According to PET-OMat-S (machine-learned potential), Co2LiZr2 (space group Immm) ([010] axis strained uniaxially by -2%) has a strain energy per atom of 2.056 meV atom⁻¹ and a σ (uniaxial, tension positive) of -2.139 GPa.
At the GGA-PBEsol level, Al2InN4Y (space group P3m1) ((0001) biaxial strain, ε∥ = +3%, ε⊥ = 0) shows a strain energy per atom of 22.73 meV atom⁻¹ and a mean in-plane stress σ∥ (positive = tensile) of 8.656 GPa.
At the SevenNet-0+D3(BJ) (machine-learned potential) level, ordered In0.4Ga0.6P (space group Cm) ([010] axis strained uniaxially by -2.4%) shows a strain energy per atom of 2.978 meV atom⁻¹ and a σ (uniaxial, tension positive) of -1.790 GPa.
At the r²SCAN level, Ge2Se3Sn4Te3 (space group P2/m) ((001)-plane biaxial strain: +1%) shows a strain energy per atom of 1.223 meV atom⁻¹ and a mean in-plane stress σ∥ (positive = tensile) of 0.768 GPa.
According to EAM (force field), Al3Co4Ni (space group P4mm) (shear strain of +3.38% between the [001] and [100] directions) has a strain energy per atom of 5.792 meV atom⁻¹ and a shear stress τ of 4.558 GPa.
According to r²SCAN+D3(BJ), SiH3F (space group P21/c) (+2.25% shear strain between [001] and [010]) has a strain energy per atom of 0.047 meV atom⁻¹ and a shear stress τ of 0.067 GPa.
According to PET-MAD-S 1.6 (machine-learned potential), LaAgSeSO8 (space group P3m1) (+1.2% biaxial strain in the (0001) plane) has a strain energy per atom of 1.380 meV atom⁻¹ and a mean in-plane stress σ∥ (positive = tensile) of 1.133 GPa.
At the PET-MAD-S 1.6 (machine-learned potential) level, Ba2CdS3 (space group Pnma) (shear strain of +1.8% between the [100] and [001] directions) shows a strain energy per atom of 0.725 meV atom⁻¹ and a shear stress τ of 0.450 GPa.
At the PET-OMat-S (machine-learned potential) level, L12 Ni3Pt (space group Pm-3m) (+3% [110] uniaxial strain, lateral dimensions fixed) shows a strain energy per atom of 10.70 meV atom⁻¹ and a σ (uniaxial, tension positive) of 8.931 GPa.
According to r²SCAN, Ca3OSi (space group Imma) ((010)-plane biaxial strain: -4.5%) has a strain energy per atom of 47.79 meV atom⁻¹ and a mean in-plane stress σ∥ (positive = tensile) of -8.807 GPa.
At the PET-OMat-S (machine-learned potential) level, Pb3CdSeTe3 (space group Cm) (+2% biaxial strain in the (001) plane) shows a strain energy per atom of 5.453 meV atom⁻¹ and a mean in-plane stress σ∥ (positive = tensile) of 1.210 GPa.
At the SCAN+rVV10 level, Se8Sn3Zr (space group P-3m1) (shear strain of +3.38% between the [11-20] and [0001] directions) shows a strain energy per atom of 1.072 meV atom⁻¹ and a shear stress τ of 0.367 GPa.
At the PET-OMat-S (machine-learned potential) level, CaCoP2Rh (space group I-4m2) ((100)-plane biaxial strain: -0.75%) shows a strain energy per atom of 1.215 meV atom⁻¹ and a mean in-plane stress σ∥ (positive = tensile) of -1.768 GPa.
At the MACE-MPA-0 (machine-learned potential) level, BaBiLi (space group P6_3/mmc) (shear strain of +1.8% between the [0001] and [1-100] directions) shows a strain energy per atom of 0.728 meV atom⁻¹ and a shear stress τ of 0.388 GPa.
According to MACE-MPA-0 (machine-learned potential), MnPd3Zn4 (space group P4/mmm) ((001)-plane biaxial strain: +1%) has a strain energy per atom of 0.465 meV atom⁻¹ and a mean in-plane stress σ∥ (positive = tensile) of 0.563 GPa.
At the SG4 level, AsIn4NP2 (space group Pm) ((100)-plane biaxial strain: -1%) shows a strain energy per atom of 2.193 meV atom⁻¹ and a mean in-plane stress σ∥ (positive = tensile) of -1.468 GPa.
At the rigid-ion Morse (force field) level, tetragonal CaO3Ti (shear strain of +2.25% between the [100] and [001] directions) shows a strain energy per atom of -0.977 meV atom⁻¹ and a shear stress τ of 2.723 GPa.
According to r²SCAN, AlGa4In2Sb7 (space group R3m) ((11-20)-plane biaxial strain: +4.5%) has a strain energy per atom of 37.91 meV atom⁻¹ and a mean in-plane stress σ∥ (positive = tensile) of 4.131 GPa.
At the rev-vdW-DF2 level, ordered Al0.25In0.75Br3 (space group C2) ((100)-plane biaxial strain: +0.8%) shows a strain energy per atom of 0.476 meV atom⁻¹ and a mean in-plane stress σ∥ (positive = tensile) of 0.397 GPa.
At the AM05 level, ordered Mg0.25Hg0.75S (space group R3m) ((0001)-plane biaxial strain: +0.8%) shows a strain energy per atom of 0.924 meV atom⁻¹ and a mean in-plane stress σ∥ (positive = tensile) of 0.795 GPa.
At the PET-OMAD-S (machine-learned potential) level, Cu3AgTiTe4 (space group I222) (-2.4% biaxial strain in the (001) plane) shows a strain energy per atom of 6.098 meV atom⁻¹ and a mean in-plane stress σ∥ (positive = tensile) of -1.728 GPa.
At the r²SCAN level, AsGa3In3P5 (space group P3m1) (+2% [1-100] uniaxial strain, lateral dimensions fixed) shows a strain energy per atom of 3.684 meV atom⁻¹ and a σ (uniaxial, tension positive) of 2.575 GPa.
At the OFR2 level, stannite Cu2ZnGeSe4 (space group I-42m) (+2% biaxial strain in the (100) plane, other dimensions held) shows a strain energy per atom of 6.699 meV atom⁻¹ and a mean in-plane stress σ∥ (positive = tensile) of 2.762 GPa.
At the PET-OMat-S (machine-learned potential) level, BIr3Sm (space group Pm-3m) ((001) biaxial strain, ε∥ = +1.5%, ε⊥ = 0) shows a strain energy per atom of 10.36 meV atom⁻¹ and a mean in-plane stress σ∥ (positive = tensile) of 6.901 GPa.